optB88-vdW//r2SCAN+rVV10 predicts that TiCl4 adsorbed on a full inhibitor layer of bis(dimethylamino)dimethylsilane (bound by SiMe2(NMe2)2 → SiC4H12N* + C2H6N*; 1.1 per nm²), less one molecule per cell, on clean (100) surface of TiN (1.78 nm² surface unit cell) (remark: not checked against measurements; its electronic state is in doubt) has a non-dissociative adsorption energy (negative if bound) of -4.17 eV.

optB88-vdW//r2SCAN+rVV10 gives H2 adsorbed on a full inhibitor layer of butyl(dimethylamino)dimethylsilane (bound by SiMe2(nBu)(NMe2) + H* → SiC6H15* + C2H7N; 0.7 per nm²) on SiOCH model surface of methylated a-SiO₂ (2.8 Si-CH₃/nm², 1.4 OH/nm²) (1.45 nm² surface unit cell) (remark: r2SCAN+rVV10 missed its lab check on layers' densities and losses; one patch of a glass that a learned potential made; the slab may have a lower form) a non-dissociative adsorption energy (negative if bound) of -0.06 eV.

rev-vdW-DF2//r2SCAN+rVV10 gives Mo(C6H6)2 adsorbed on a full inhibitor layer of aniline (bound by aniline → C6H6N* + ½ H2; 2.0 per nm²) on bare tungsten(110) (1.48 nm² surface unit cell) (remark: not checked against measurements; a structure isn't fully relaxed) a non-dissociative adsorption energy (negative if bound) of -0.79 eV.

rev-vdW-DF2//r2SCAN+rVV10 gives octylphosphonic acid adsorbed on bare copper(111) (1.48 nm² surface unit cell) (remark: this method missed its lab check on desorption; crowded by its periodic images) a non-dissociative adsorption energy (negative if bound) of -1.43 eV.

optB88-vdW//r2SCAN+rVV10 predicts that HfCl4 adsorbed on a full inhibitor layer of C6H6 (bound by C6H6 → C6H6*; 2.5 per nm²) on bare ruthenium(0001) (1.57 nm² surface unit cell) (remark: not checked against measurements) has a non-dissociative adsorption energy (negative if bound) of -0.60 eV.

rev-vdW-DF2//r2SCAN+rVV10 gives H2 adsorbed on a-Si₃N₄ with chemisorbed MoF₅ (NH₂: 4.3 nm⁻², NH: 4.3 nm⁻², formed via N-H* + MoF₆ → N-MoF₅* + HF) (1.16 nm² surface unit cell) (remark: not checked against measurements; one patch of a glass that a learned potential made; the precursor's own reaction is doubtful; the slab has a lower form) a non-dissociative adsorption energy (negative if bound) of -0.09 eV.

HSE06-D3(BJ)//r2SCAN+rVV10 predicts that tetrakis(dimethylamido)hafnium adsorbed on a full inhibitor layer of (dimethylamino)trimethylsilane (bound by SiMe3(NMe2) + H* → SiC3H9* + C2H7N; 2.7 per nm²) on amorphous Al₂O₃ with 7.2 OH/nm² (1.11 nm² surface unit cell) (remark: not checked against measurements; one patch of a glass that a learned potential made; the slab has a lower form) has a non-dissociative adsorption energy (negative if bound) of -0.86 eV.

rev-vdW-DF2//r2SCAN+rVV10 gives hexamethyldisilazane adsorbed on amorphous HfO2 with 6.7 OH per nm² (1.19 nm² cell) (remark: not checked against measurements; one patch of a glass that a learned potential made) a non-dissociative adsorption energy (negative if bound) of -0.93 eV.

r2SCAN+rVV10 gives HfCl4 adsorbed on a full inhibitor layer of acetic acid (bound by AcOH → C2H3O* + O* + ½ H2; 3.9 per nm²), less one molecule per cell, on bare molybdenum(110) (1.54 nm² surface unit cell) (remark: not checked against measurements) a non-dissociative adsorption energy (negative if bound) of -2.63 eV.